First-principles data

HISS predicts that In on Al's site near the interface of amorphous Al2O3 on amorphous InGa3Zn2O8 (5.2 Å into the amorphous Al2O3 from interface 1, at a site bonded to 6 O) (remark: one site in one model; shallow levels aren't counted; a stable charge may be missing) has a stable charge across the gap of amorphous InGa3Zn2O8 of 0.00 e.